First-principles data

compound	space group	system	method	remark	result
low-density amorphous InGaZnO4 (4.75 g/cm³)	-	O atom (bonded to 1 In, 1 Ga and 1 Zn; 2.51 Å from the defect) at interstitial H (charge +1; as a hydroxyl; nearest metals Ga at 2.6 Å, In at 2.8 Å, Ga at 2.9 Å, Zn at 3.0 Å and Zn at 3.4 Å)	LAK on r2SCAN geometries	such values missed their lab check; a learned potential made the glass	quadrupole coupling C_Q of ¹⁷O 3.51 MHz
GaMe3 adsorbed on Si(111), with one H on each top Si atom	-	adsorbed without dissociation, 0.87/nm²	CCSD(T)-corrected RPA+rSE//r2SCAN+rVV10	not checked against measurements	adsorption energy (negative if bound) -0.35 eV
rutile stannic oxide	-	Ta on the Sn site (Ta_Sn), charge state +1	DFT (PBEsol)	-	distance from Ta to O (the 4 nearest O) 1.99 Å; stretching force constant between Ta and O (the 4 nearest O) 7.5 eV/Å²; distance from Ta to O (the 5th to 6th nearest O) 2.01 Å; stretching force constant between Ta and O (the 5th to 6th nearest O) 5.9 eV/Å²
CaNi2Si	P6_3/mmc	-	DFT (PBEsol)	not checked against measurements	squared Drude plasma energy (along a) 42.9 eV²; squared Drude plasma energy (along c) 8.08 eV²